First-principles data

GaN, N-site Si, charge 0, spin 1/2, about C1 symmetry, nucleus: Ga with 3 N at 1.95 Å and 1 Si at 2.22 Å, 2.22 Å from the atom with the most spin by hybrid DFT (HSE06) (remark: the isotropic part lacks core polarization) => ⁶⁹Ga principal hyperfine coupling constant (smallest in magnitude) -56.6 MHz, intermediate-magnitude principal value of the ⁶⁹Ga hyperfine tensor -59.1 MHz, principal value of A(⁶⁹Ga) with the greatest magnitude -64.0 MHz